Simulation summary

According to r2SCAN, La2Au6Sn (P-3m1) has a bulk modulus K of 96 GPa.

At the r2SCAN level, CsNbV₂O₈ (P2₁/m, monoclinic) shows an electron band mass of 4.10 m_0.

According to r2SCAN+rVV10 shifted to the HSE06 gap, KAgSe (P4/nmm, tetragonal) has a refractive index for 589 nm light polarised normal to the c axis of 2.49 and a nc(589 nm) of 2.69.

At the r2SCAN level, Sr₂LaAu₆ (P6/mmm, hexagonal) shows a Sr 4d projected DOS at the Fermi level (states/eV per Sr atom) of 0.44, a La 5d projected DOS at the Fermi level (states/eV per La atom) of 1.14, a La 4f projected DOS at the Fermi level (states/eV per La atom) of 0.16 and an Au 5d projected DOS at the Fermi level (states/eV per Au atom) of 0.049.

At the r2SCAN+rVV10 level, CoFeSe₄ (P2/m, monoclinic) shows a single-crystal elastic constant C44 of 37.1 GPa, a single-crystal elastic constant C55 of 13.1 GPa, a single-crystal elastic constant C66 of 14.7 GPa, a single-crystal elastic constant C15 of -2.8 GPa, a single-crystal elastic constant C25 of -7.5 GPa and a single-crystal elastic constant C35 of 8.5 GPa.

At the r2SCAN level, 121Sb Mössbauer spectroscopy of Pd₈GeSb₂ (C2/m, monoclinic) shows a δIS (Sb, rel. to InSb) of 1.69 mm/s, a nuclear quadrupole coupling constant of antimony of -1.58 mm/s, an electric field gradient Vzz at Sb of 3.61 ×10²¹ V/m² and an asymmetry parameter η of the Sb EFG tensor of 0.44.

According to HSE06, AgCd₂GaSe₂S₂ (Cm, monoclinic) has a calculated band gap Eg of 0.98 eV.

According to r2SCAN, LaYCoCu (Amm2, orthorhombic) has an imaginary part of the interband dielectric function at 0.5 eV of 74, an imaginary part of the interband dielectric function at 0.75 eV of 46, an imaginary part of the interband dielectric function at 1 eV of 36, an imaginary part of the interband dielectric function at 1.25 eV of 27, an imaginary part of the interband dielectric function at 1.5 eV of 21 and an imaginary part of the interband dielectric function at 2 eV of 17.

At the r2SCAN+rVV10 level, C₃₀H₂₆Co₃O₁₆ (P1̄, triclinic) shows a magnetization of 0.046 T.

At the r2SCAN level, Sc₃Se₄ (C2/m, monoclinic) (remark: metallic, and in good metals electrons carry most of the heat) shows an electronic part of the thermal conductivity at 300 K derived from the electrical resistivity via the W–F law of 20 W/m-K, a ratio of bulk to shear moduli (K/G) of 1.40, a longitudinal sound velocity of 4.95 km s⁻¹, a transverse sound velocity of 2.99 km s⁻¹, an average sound velocity of 3.31 km s⁻¹, a ΘD of 347 K and a minimum lattice thermal conductivity of 0.75 W/m-K.

At the r2SCAN+rVV10 level, Cs2SbBr5 (I4mm) shows an electron band mass of 1.10 m_0.

According to r2SCAN, TaRhB₂ (Pnma, orthorhombic) has a real part ε1 of the complex permittivity for 633 nm light of 0.98 and an imaginary relative permittivity (2nk) at 633 nm of 29.

At the r2SCAN+U level, elpasolite Cs₂NaPuCl₆ shows an electric field gradient Vzz at Cs of 0.033 ×10²¹ V/m², an asymmetry parameter η of the Cs EFG tensor of 0.00, a Cs quadrupolar coupling magnitude of 0.0028 MHz, a max. NQR freq. (Cs) of 0.0006 MHz, an electric field gradient Vzz at Na of -0.077 ×10²¹ V/m² and an asymmetry parameter η of the Na EFG tensor of 0.00.

According to r2SCAN, Y₇Mg (Fm3̄m, cubic) has a density of states at the Fermi energy of 1.40 per eV per atom.

According to r2SCAN+U+rVV10, AgMnI4 (I-4) has an absolute value of the spin moment μS at the Mn site (SOC included) of 4.42 μ_B and a net spin moment with SOC of 4.19 μB per formula unit.

According to r2SCAN, Hf₃ZrN (Pm3̄m, cubic) has a mean atomic volume of 18.3 Å3/atom.